Calculated properties

Sc-doped tetragonal (P42/nmc) HfO$_{2}$ with Sc on 12.5% of cation sites and compensating vacancies on 3.12% of O sites (in-plane cell vectors of the polar phase's (111) plane scaled by 0% biaxial strain, own orientation of lowest energy, one special quasi-random Hf$_{28}$Sc$_{4}$O$_{62}$ cell) was studied in HSE06 on r²SCAN+rVV10 geometries (remark: not checked against measurements; the tetragonal cell is distorted, and is tetragonal only on average), where its highest filled level relative to the polar Pca21 film's (aligned at the anions) equals -0.06 eV and its lowest empty level relative to the polar Pca21 film's (aligned at the anions) equals 0.48 eV. Within B3LYP-D4/C-PCM, the intermediate in the aqueous cleavage of the Si-O bond of Si(OH)2F-OSi(OH)3 (a cluster model of SiO2) by H3PO4 (2 further explicit waters, etchant at 1 mol/L, associative path; at this point: adduct) is found to have a Si-O distance (bond to the leaving group) of 1.667 Å. Within GGA-PBEsol, Nb at the (21-31) twin interface of hcp Ru (solute coverage of one atom per 0.93 nm²) (remark: only its sign in r2SCAN was checked against measurements) is found to have a Rice-Wang change in the work of separation per solute atom (negative if embrittling) (solute at its most stable site on either fracture surface) of -0.17 eV. Within PBEsol on HSE06 geometries, the vacancy–nitrogen complex (VGe–NGe) in germanium (at the measured lattice, charge 0, spin 1/2, about Cs symmetry, nucleus: Ge with 4 Ge at 2.45 to 2.47 Å, 2.47 Å from the atom with the most spin, mean of 2 alike) (remark: probably depends on the cell's size; sensitive to the k-mesh) is found to have a net spin on the atom (in its Voronoi cell) of 0.038 electrons. Within r²SCAN with half a core hole, an O atom (neighbours Zn at 1.89 Å (which has 3 O), In at 2.11 Å (5 O), In at 2.17 Å (5 O); 2.7 Å from the defect) at an O vacancy (charge 0; the missing O was bonded to 2 Ga and 1 Zn; nearest metals Ga at 1.4 Å, Ga at 1.6 Å, Zn at 2.2 Å, Ga at 3.3 Å and In at 3.3 Å) in InGaZnO$_{4}$ in a low-density amorphous state at 5.24 g/cm³ (remark: such values missed their lab check; a learned potential made the glass) is found to have a shift of the onset of the O K-edge absorption (relative to the same atom without the defect) of -0.07 eV and a shift of the centroid of the O K-edge absorption (relative to the same atom without the defect) of -0.17 eV. gaseous GeMe3Et (name: ethyltrimethylgermane) was studied in binary-encounter-Bethe (BEB) theory on G0W0 levels//ωB97X-D3(BJ) (remark: this method missed its lab check), where its peak total electron-impact ionization cross section equals 19.8 Å². Within harmonic transition-state theory on r²SCAN+rVV10//rev-vdW-DF2, the reaction Ir(CH2CHCHCH2)(Cp)* → Ir(CH2CHCHCH2)* + (Cp)* on Ir(211) (remark: the same calculation in rev-vdW-DF2 missed its lab check on barriers; DFT didn't follow the whole path) is found to have a log10 of the forward rate constant in s⁻¹ (200 °C) of 12.3, a log10 of the forward rate constant in s⁻¹ (300 °C) of 12.4, a log10 of the forward rate constant in s⁻¹ (400 °C) of 12.4 and a log10 of the backward rate constant in s⁻¹ (300 °C, per site at unit coverages) of -4.6. Within optB88-vdW//rev-vdW-DF2, the reaction Rh(CO)* → Rh* + CO* on Si-terminated MnP-type RhSi(011) (axes b < a < c) precovered with 15.2 Si per nm² (surface cell area 1.58 nm²) (remark: the same calculation in rev-vdW-DF2 missed its lab check on clean surfaces' barriers; the surface itself rearranges) is found to have an activation barrier from the adsorbed reactant of 1.00 eV and a reverse activation barrier from the separately adsorbed products of 0.03 eV.